First-principles data

We ran DFT (LDA) on CaTiPb2O6 (F-43m) (remark: doubtful: it includes the strain energy of another functional's geometry) and found that its formation energy is -2.20 eV per atom. When ordered Ga0.25Al0.75P0.5Sb0.5 (Amm2) is calculated with DFT-PBEsol, the formation energy is -0.26 eV per atom. When ScAg2Zn (Fm-3m) is calculated with DFT-PBEsol, the formation energy is -0.25 eV per atom. When PbSn2S3 (P-3m1) is calculated with DFT (r2SCAN), the formation energy is -0.49 eV per atom. We ran MACE-MPA-0 (machine-learned potential) on ScMn2Ga4 (I4/mmm) and found that its formation energy is -0.35 eV per atom. When Cs2PbSi (Cmcm) is calculated with optB88-vdW (remark: doubtful: it relaxed to a cell whose proportions differ from the given one's by over 8%), the formation energy is 0.08 eV per atom. We ran WC on TaCr2Ga (P4/mmm) and found that its formation energy is 0.01 eV per atom. When Ru6Co6CuNi3 (Fmm2) is calculated with BEEF-vdW (remark: doubtful: it includes the strain energy of another functional's geometry), the formation energy is 0.15 eV per atom.